Simulation summary

| compound | symmetry | system | functional | work function [eV] |
|---|---|---|---|---|
| ZrRuFeSn | F-43m | (110) slab, 6.7 Å slab | DFT (r2SCAN) | 4.19 |
| LaAg₂SnGe | I4mm | (100) slab, 6.6 Å slab | DFT (PBEsol) | 3.87 |
| YAl | Cmcm | (001) slab, 8.8 Å slab | DFT (PBEsol) | 3.51 |
| SrZn₃ | Pmmn | (100) slab, 6.4 Å slab | DFT (PBEsol) | 2.27 |